DFT results

According to DFT-r2SCAN, Si-for-Ru substitution at the Σ5 (210)[001] symmetric tilt grain boundary in RuAl of CsCl type (solute at its minimum-energy site, area per solute 1.19 nm²) has a nearest Ru neighbor distance of the Si solute of 2.36 Å, a nearest Al neighbor distance of the Si solute of 2.58 Å, a Bader charge on the Si solute atom of 0.33 e and a site volume of the Si solute from Voronoi tessellation of 13.8 Å^3.